Within r²SCAN+rVV10, the reaction C3H7* → H* + C3H6(g) (β-hydride elimination; the group's β H atom goes to a surface Ge atom that is two bonds from its site) at the two atoms of one dimer (Ge-C3H7 and Ge-H) on otherwise clean Si(001)-2×1 with a top layer of Ge (2.36 nm² cell) (remark: its k-points omit Γ, so the gap may be too wide) is found to have a position of the slab's highest filled level on the vacuum scale prior to the reaction step of -5.21 eV and a slab LUMO energy relative to vacuum before the reaction step of -4.31 eV.
A free-standing [100] nanowire (d = 0.75 nm) of tetragonal Al3Os2 [I4/mmm] (10 atoms per repeat, as Al6Os4) was studied in r²SCAN (remark: not checked against measurements; magnetic here, unlike the bulk, perhaps spuriously), where its energy ΔE above the bulk crystalline phase (T = 0 K) equals 1.162 eV per atom and its surface excess energy based on nominal area at 0 K equals 2.55 J/m^2.
Within HSE06-D3//r²SCAN+rVV10, ZnEt2 adsorbed on bare 4H-SiC(11-20) (coverage 0.93 per nm², reacted: split into ZnC2H5 (on C and Si) and C2H5 (on Si), 1 Zn-C bond opened) (remark: the same calculation in r2SCAN+rVV10 missed its lab check; other products may be lower) is found to have an adsorption energy with surface reaction, referenced to the gas-phase molecule (exothermic negative) of -3.83 eV.
the reaction Rh(C2H4)2(acac)* → Rh(CH3C(O)CHC(CH2)O)(C2H4)2* + H* on Rh(211) precovered with 7.3 CO per nm² (1.78 nm² cell, acac: acetylacetonate) was studied in optB88-vdW//rev-vdW-DF2 (remark: the same calculation in rev-vdW-DF2 missed its lab check on clean surfaces' barriers), where its energy barrier for the surface reaction from the adsorbed initial state equals 0.81 eV and its transition-state level on the energy profile, with the gas-phase reactant as zero equals -1.03 eV.
Within r²SCAN, migration of the manganese interstitial in cubic Nb [Im-3m] (remark: not checked against measurements; a lower path may be missing) is found to have a formation energy of the highest transition state for Mn migration, referenced to bulk Mn of 2.85 eV.
Within r²SCAN+rVV10, the reaction N-H* + SiH(NMe2)3 → N-SiH(NMe2)2* + HNMe2 (first ligand exchange) on α-cristobalite SiO2(101) with 4.9 NH2 per nm² (1.63 nm² cell) (remark: the surface is metastable, as it has a lower form) is found to have a final length of the Si-N bond formed in the reaction of 1.72 Å.
Within rev-vdW-DF2, the AlHI* → AlH* + I* step on a η2-CuAl(001) slab with Al/Cu termination, Miller indices referred to axes b < c < a (remark: this method puts whole depositions too far uphill) is found to have a ΔEr (each adsorbed species calculated separately) of -0.19 eV.
Within RPBE//rev-vdW-DF2, the reaction Ru(Me-amd)2(CO)2* → Ru(Me-amd)2(CO)* + CO* on Ru(10-15) precovered with 5.9 NH per nm² (1.69 nm² cell, Me-amd: N,N'-dimethylacetamidinate) (remark: the layer rearranges into a higher form than its reference, and a lower one may exist; the search may have missed a lower arrangement of the layer) is found to have an ETS(covered) − ETS(clean), both relative to the gas phase of 3.05 eV.
An O atom (bonded to 3 In; 3.31 Å from the defect) at interstitial H (charge -1; as a hydroxyl; nearest metals In at 2.5 Å, In at 2.6 Å, In at 2.7 Å, In at 2.9 Å and In at 3.0 Å) in a-In2O3 was studied in r²SCAN (remark: not checked against measurements; a learned potential made the glass; it may ionize in a larger cell; metals trap two of the electrons, and in HSE06 such forms are almost never as stable as charge +1; without the cell's charged background, about 0.2 eV higher per unit of positive charge; with the core hole its sign may differ), where its O 1s XPS binding energy shift (initial-state approximation) referenced to the mean of all O sites in the defect-free film equals -0.59 eV and its initial-state O 1s core-level binding energy shift relative to the same atom in the defect-free structure equals -0.52 eV.
An I atom (bonded to Hf, and to Hf of the surface; I-Hf 2.95 Å, I-surface Hf 3.03 Å) of intact adsorbed HfI4 on clean (-111) face of HfO2 in the monoclinic phase (coverage 0.76 per nm²) was studied in r²SCAN ΔSCF on r²SCAN+rVV10 geometries (remark: its lab check passed, but had no case like this), where its I 3d5/2 core ionization energy (relative to the vacuum level of the surface with no adsorbate, calibrated using one experimental peak) equals 624.53 eV.
cubic SrTiO3 (Pm-3m) with Ge on 6.25% of the Ti sites (1.0×10²¹ cm⁻³) (periodic array of neutral dopants, at the undoped r2SCAN lattice, no spin-orbit coupling) was studied in LAK on r²SCAN geometries (remark: not checked against measurements), where its conduction electron group velocity as a fraction of the undoped band's at the filling level for one electron per dopant atom, corrected for folding by the dopant superlattice equals 0.97, its retained spectral weight (unfolded conduction band, at the level for 1 electron/dopant) equals 77 %, its site-projected CB weight on Ge (at the filling level for 1 electron/dopant) equals 0.1 % and its replaced-atom character of the undoped conduction band at the energy corresponding to a filling of one electron per dopant equals 6.1 %.
a normal Si–Si bond plus 2 extra H atoms near the interface of SiO2 with Si0.75Ge0.25(001) pseudomorphically strained to Si (1.5 Å into the Si0.75Ge0.25 from interface 1) was studied in HISS (remark: one site in one model; includes a wider rearrangement of the stack; its depth differs with its charge; not checked against measurements), where its passivation reaction energy relative to H2 molecules, with the Fermi level at Si0.75Ge0.25 midgap (negative if exothermic) equals 0.56 eV.